Simulation summary

r2SCAN run on cubic Gd3ZnO (No. 221) finished: formation energy = -1.31 eV/atom